First-principles data

At the r2SCAN+rVV10 level, Cs2TlAlCl6 (space group Fm-3m) shows a net spin moment of 0.0 μB/atom.
According to HSE06, WO3 (tungsten(VI) oxide) (space group P6_3cm, hexagonal) has a calculated bandgap of 3.3 eV. Experimentally, WO3 (phase not stated) has a band gap of 2.7 eV (indirect, approximate).
At the r2SCAN level, LaRu4Bi12 (space group Im-3) shows a D_calc of 11.03 g/cc, an E_compound − E_competing phases of 58 meV/atom, a cohesive energy of 3.42 eV atom⁻¹ and a Fermi-level density of states of 0.58 per eV per atom.
At the r2SCAN+rVV10 level, 2H-tungsten ditelluride (space group P6_3/mmc, hexagonal) shows a D_calc of 9.46 g/cc, an E_compound − E_competing phases of 31 meV/atom and a cohesive energy of 4.55 eV atom⁻¹. Measurements on WTe2 (Pmn21) find a density of 9.4 g/cm³.
At the PBEsol with the coupling to phonons level, LaMgCu (space group P-62m) shows a γ of 12.20 mJ/(mol K²).
According to r2SCAN+rVV10, AlNaSiO4 (space group Pc, monoclinic) has a calculated bandgap of 5.4 eV.
At the PBEsol, at 300 K with vibrations level, HfZr2S (space group P-6m2) shows a V(300 K) from PBEsol including phonons of 20.34 Å³ per atom.
According to r2SCAN+rVV10, PdLiKSb2 (space group Cmcm, orthorhombic) (remark: without LO-TO splitting) has a top zone-centre optical mode of 253 cm^-1.
According to r2SCAN, pyrochlore Lu2Ge2O7 (space group Fd-3m) has a highest hole effective mass in any crystal direction of 2.24 m₀, a splitting between the top two valence bands at the VBM of 0.21 eV, a minimum interband spacing to the next-higher band over near-edge electron states of 1.51 eV, a minimum energy spacing between the highest and second-highest valence bands near the band edge of 0.00 eV, an energy of the lowest opposite-spin conduction state above the conduction band minimum of 0.00 eV and a depth of the highest opposite-spin valence state below the valence band maximum of 0.00 eV.
According to PBEsol, Mo3B2 (space group Cmmm) has a calculated bandgap of 0.0 eV.
According to PBEsol, LiCaMgGa (space group F-43m) has a ΔEf of -0.2 eV atom⁻¹.
At the r2SCAN level, Al2ScLi (space group Fm-3m, cubic) shows a net spin moment of 0.0 μB/atom.